1. a-As₀.₁₈Se₀.₈₂: r2SCAN+rVV10 (remark: a learned potential made the glass) mass density ρm 4.278 g/cc, Young's modulus 12.744 GPa, mean coordination number 2.173, mean bond distance 2.391 Å, energy of formation ΔEf 0.041 eV atom⁻¹
2. a-Si₀.₆₁B₀.₃₉O₁.₈₀₅: r2SCAN+rVV10 (remark: a learned potential made the glass) longitudinal sound velocity 5.15 km/s, transverse elastic wave velocity 2.97 km/s
3. amorphous Ge5Se63S32: r2SCAN+rVV10 (remark: a learned potential made the glass; this method failed its lab check; its conductivities tend to be low) κAF(600 K) 0.123 W/m·K
4. amorphous B61H23N16 at 2.078 g/cm³: r2SCAN+rVV10 (remark: a learned potential made the glass) specific heat capacity in the harmonic approximation at 500 K 1.74 kJ/(kg K), specific heat capacity in the harmonic approximation at 600 K 1.93 kJ/(kg K)